Computed values

The (111) surface of In3RhO6 [Ia-3] was studied in r2SCAN, where its IP equals 5.06 eV.

Within r2SCAN, the (100) surface of pseudocubic Si3P4 [P-43m] is found to have an IP of 5.34 eV.

Within r2SCAN, the (010) surface of calciborite (CaB2O4) [Pccn] is found to have an IP of 6.66 eV.

Within r2SCAN, the (101) surface of Ag6GeO4(SO4) [I41/amd] is found to have an IP of 6.00 eV.

Within r2SCAN, the (110) facet of monoclinic LaZr3N5 [C2/m] is found to have an IP of 4.37 eV.

The (110) facet of cubic FeN [F-43m] was studied in r2SCAN, where its IP equals 4.37 eV.

Within r2SCAN, the (110) facet of tetragonal NaGaSe2 [I-42d] is found to have an IP of 5.71 eV.

The (001) surface of CuMg(OH)4 [P-1] was studied in r2SCAN+U+rVV10, where its IP equals 4.42 eV.